{"compound": "Mg2Cd3Zn3O8", "space_group": "Pm", "system": "neutral Zn-on-Mg antisite (site 1 of 2), 32-atom cell, from the pure elements", "method": "HSE06", "formation energy [eV]": 2.34}